First-principles data

## tetragonal CaCu₂SiSe₄ [I4̄2m, No. 121]
r2SCAN shifted to the HSE06 gap results
refractive index at long wavelengths: 2.54
electronic permittivity: 6.46
refractive index at 589 nm: 2.74
birefringence at long wavelengths: 0.065
birefringence at 589 nm: 0.064
onset of direct absorption at 1 per μm: 2.66 eV

## LiMnInF6 [P42nm]
r2SCAN+U shifted to the HSE06 gap results
refractive index at long wavelengths: 1.48
electronic permittivity: 2.19
refractive index at 589 nm: 1.49
birefringence at long wavelengths: 0.025
birefringence at 589 nm: 0.025
Abbe number: 67

## CaVO2 [R-3m]
r2SCAN+U shifted to the HSE06 gap results
refractive index at long wavelengths: 2.13
electronic permittivity: 4.52
refractive index at 589 nm: 2.21
birefringence at long wavelengths: 0.083
birefringence at 589 nm: 0.104
Abbe number: 18

## Cs2CdPH [P21/m]
r2SCAN+rVV10 shifted to the HSE06 gap results
refractive index at long wavelengths: 2.31
electronic permittivity: 5.33
refractive index at 589 nm: 2.67
birefringence at long wavelengths: 0.368
birefringence at 589 nm: 0.684
onset of direct absorption at 1 per μm: 2.37 eV

## monoclinic Al(NH₃)₂I₃ [C2/m, No. 12]
r2SCAN+rVV10 shifted to the HSE06 gap results
refractive index at long wavelengths: 1.95
electronic permittivity: 3.80
refractive index at 589 nm: 2.01
birefringence at long wavelengths: 0.190
birefringence at 589 nm: 0.219
Abbe number: 22

## K2Mn3(HPO3)4 [R-3m]
r2SCAN+U shifted to the HSE06 gap results
refractive index at long wavelengths: 1.66
electronic permittivity: 2.75
refractive index at 589 nm: 1.67
birefringence at long wavelengths: 0.012
birefringence at 589 nm: 0.012
Abbe number: 61

## triclinic Mn₃Cr₂Nb(PO₄)₆ [P1, No. 1]
r2SCAN+U shifted to the HSE06 gap results
refractive index at long wavelengths: 2.03
electronic permittivity: 4.11
refractive index at 589 nm: 1.55
birefringence at long wavelengths: 0.225
birefringence at 589 nm: 0.565
onset of direct absorption at 1 per μm: 1.51 eV

## LaBiSe3 [Cmcm]
r2SCAN+rVV10 shifted to the HSE06 gap results
refractive index at long wavelengths: 3.37
electronic permittivity: 11.3
refractive index at 589 nm: 4.11
birefringence at long wavelengths: 0.220
birefringence at 589 nm: 0.367
onset of direct absorption at 1 per μm: 1.64 eV

## monoclinic Mg₂Ge₃O₈ [C2/m, No. 12]
r2SCAN shifted to the HSE06 gap results
refractive index at long wavelengths: 1.78
electronic permittivity: 3.17
refractive index at 589 nm: 1.80
birefringence at long wavelengths: 0.051
birefringence at 589 nm: 0.053
Abbe number: 59

## orthorhombic MnGa₂MoO₈ [Cmmm, No. 65]
r2SCAN+U shifted to the HSE06 gap results
refractive index at long wavelengths: 2.48
electronic permittivity: 6.17
refractive index at 589 nm: 2.69
birefringence at long wavelengths: 0.308
birefringence at 589 nm: 0.357
onset of direct absorption at 1 per μm: 2.51 eV

## rhombohedral NaLuTe₂ [R3̄m, No. 166]
r2SCAN+rVV10 shifted to the HSE06 gap results
refractive index at long wavelengths: 2.58
electronic permittivity: 6.67
refractive index at 589 nm: 2.83
birefringence at long wavelengths: 0.165
birefringence at 589 nm: 0.267
onset of direct absorption at 1 per μm: 3.22 eV

## rhombohedral LuBi(BO₃)₂ [R3̄, No. 148]
r2SCAN shifted to the HSE06 gap + spin-orbit coupling results
refractive index at long wavelengths: 1.99
electronic permittivity: 3.95
refractive index at 589 nm: 2.04
birefringence at long wavelengths: 0.074
birefringence at 589 nm: 0.082
Abbe number: 25

## Li3InBr6 [C2/c]
r2SCAN+rVV10 shifted to the HSE06 gap results
refractive index at long wavelengths: 1.91
electronic permittivity: 3.65
refractive index at 589 nm: 1.96
birefringence at long wavelengths: 0.015
birefringence at 589 nm: 0.018
Abbe number: 25

## cubic Zr(BH₄)₄ [P4̄3m, No. 215]
r2SCAN+rVV10 shifted to the HSE06 gap results
refractive index at long wavelengths: 1.70
electronic permittivity: 2.90
refractive index at 589 nm: 1.73
Abbe number: 34
onset of direct absorption at 1 per μm: 6.64 eV
computed onset above band gap: 0.38 eV

## SiO2 [Pmmn]
r2SCAN shifted to the HSE06 gap results
refractive index at long wavelengths: 1.38
electronic permittivity: 1.91
refractive index at 589 nm: 1.39
birefringence at long wavelengths: 0.001
birefringence at 589 nm: 0.001
Abbe number: 87
experiment: SiO2 (amorphous): refractive index = 1.458 (fibre core); SiO2 (phase not stated): electronic permittivity = 2.3 (square of refractive index); SiO2 (quartz, P3121): size of the birefringence = 0.009 (approximate value)

## monoclinic Sr₂MgWO₆ [P2₁/c, No. 14]
r2SCAN shifted to the HSE06 gap results
refractive index at long wavelengths: 2.04
electronic permittivity: 4.17
refractive index at 589 nm: 2.10
birefringence at long wavelengths: 0.007
birefringence at 589 nm: 0.007
Abbe number: 27

## triclinic C₈H₃₄Al₂N₆O₁₆P₄ [P1̄, No. 2]
r2SCAN+rVV10 shifted to the HSE06 gap results
refractive index at long wavelengths: 1.55
electronic permittivity: 2.39
refractive index at 589 nm: 1.56
birefringence at long wavelengths: 0.008
birefringence at 589 nm: 0.008
Abbe number: 82

## monoclinic K₃TlAc₂O₆ [C2/m, No. 12]
r2SCAN shifted to the HSE06 gap results
refractive index at long wavelengths: 1.93
electronic permittivity: 3.74
refractive index at 589 nm: 2.00
birefringence at long wavelengths: 0.103
birefringence at 589 nm: 0.124
Abbe number: 16

## triclinic YbMoO₄Cl [P1̄, No. 2]
r2SCAN shifted to the HSE06 gap results
refractive index at long wavelengths: 1.88
electronic permittivity: 3.55
refractive index at 589 nm: 1.92
birefringence at long wavelengths: 0.100
birefringence at 589 nm: 0.120
Abbe number: 28

## orthorhombic BaMgTe₂O₇ [Ama2, No. 40]
r2SCAN shifted to the HSE06 gap results
refractive index at long wavelengths: 1.92
electronic permittivity: 3.70
refractive index at 589 nm: 1.97
birefringence at long wavelengths: 0.095
birefringence at 589 nm: 0.109
Abbe number: 31

## orthorhombic BaSrCdSb₂ [Cmc2₁, No. 36]
r2SCAN+rVV10 shifted to the HSE06 gap results
refractive index at long wavelengths: 3.19
electronic permittivity: 10.2
refractive index at 589 nm: 4.16
birefringence at long wavelengths: 0.128
birefringence at 589 nm: 0.755
onset of direct absorption at 1 per μm: 1.18 eV

## monoclinic PbFeGe₃O₇(OH)₂·H₂O [P2₁/m, No. 11]
r2SCAN+U shifted to the HSE06 gap results
refractive index at long wavelengths: 1.88
electronic permittivity: 3.53
refractive index at 589 nm: 1.92
birefringence at long wavelengths: 0.027
birefringence at 589 nm: 0.034
Abbe number: 31

## orthorhombic Cs₃NpSe₄ [Cmmm, No. 65]
r2SCAN+rVV10 shifted to the HSE06 gap results
refractive index at long wavelengths: 2.44
electronic permittivity: 5.95
refractive index at 589 nm: 2.40
birefringence at long wavelengths: 0.390
birefringence at 589 nm: 0.265
onset of direct absorption at 1 per μm: 1.09 eV

## trigonal RbK₃Os₂O₆ [P3̄, No. 147]
r2SCAN shifted to the HSE06 gap results
refractive index at long wavelengths: 1.73
electronic permittivity: 2.99
refractive index at 589 nm: 1.77
birefringence at long wavelengths: 0.103
birefringence at 589 nm: 0.104
Abbe number: 27

## monoclinic Ag₂Al₂TeS₃ [C2, No. 5]
r2SCAN shifted to the HSE06 gap results
refractive index at long wavelengths: 2.40
electronic permittivity: 5.75
refractive index at 589 nm: 2.54
birefringence at long wavelengths: 0.082
birefringence at 589 nm: 0.092
onset of direct absorption at 1 per μm: 2.79 eV

## orthorhombic LiMgInO₃ [Imm2, No. 44]
r2SCAN shifted to the HSE06 gap results
refractive index at long wavelengths: 1.85
electronic permittivity: 3.41
refractive index at 589 nm: 1.88
birefringence at long wavelengths: 0.002
birefringence at 589 nm: 0.004
Abbe number: 38

## tetragonal Fr₂KGa₉ [I4̄m2, No. 119]
r2SCAN shifted to the HSE06 gap results
refractive index at long wavelengths: 5.14
electronic permittivity: 26.4
refractive index at 589 nm: 4.79
birefringence at long wavelengths: 0.870
birefringence at 589 nm: 1.157
onset of direct absorption at 1 per μm: 0.72 eV

## monoclinic PbCH₅SBr₃ [Pm, No. 6]
r2SCAN shifted to the HSE06 gap results
refractive index at long wavelengths: 2.08
electronic permittivity: 4.32
refractive index at 589 nm: 2.24
birefringence at long wavelengths: 0.103
birefringence at 589 nm: 0.132
onset of direct absorption at 1 per μm: 2.57 eV

## tetragonal RbNdSe₄ [P4/nbm, No. 125]
r2SCAN+rVV10 shifted to the HSE06 gap results
refractive index at long wavelengths: 2.55
electronic permittivity: 6.51
refractive index at 589 nm: 2.84
birefringence at long wavelengths: 0.484
birefringence at 589 nm: 0.677
onset of direct absorption at 1 per μm: 2.30 eV

## rhombohedral Rb₄Y₃PuTe₈ [R3̄m, No. 166]
r2SCAN+rVV10 shifted to the HSE06 gap results
refractive index at long wavelengths: 2.36
electronic permittivity: 5.59
refractive index at 589 nm: 2.57
birefringence at long wavelengths: 0.154
birefringence at 589 nm: 0.248
onset of direct absorption at 1 per μm: 2.42 eV

## rhombohedral BiAuS₂ [R3̄m, No. 166]
r2SCAN+rVV10 shifted to the HSE06 gap results
refractive index at long wavelengths: 2.92
electronic permittivity: 8.54
refractive index at 589 nm: 3.32
birefringence at long wavelengths: 0.241
birefringence at 589 nm: 0.187
onset of direct absorption at 1 per μm: 2.42 eV

## triclinic CsMoH₂Br₈ [P1̄, No. 2]
r2SCAN+U+rVV10 shifted to the HSE06 gap results
refractive index at long wavelengths: 2.39
electronic permittivity: 5.72
refractive index at 589 nm: 1.95
birefringence at long wavelengths: 0.236
birefringence at 589 nm: 0.667
onset of direct absorption at 1 per μm: 1.20 eV